First-principles data

- Mo (bcc) sigma-5 (210)[001] symmetric tilt boundary containing Re, replacing Mo at the most open boundary site, coverage of one solute atom per 0.89 nm²: r2SCAN (remark: this method missed its lab check) solute segregation energy, referenced to a substitutional site in bulk Mo (negative values favour segregation) 0.07 eV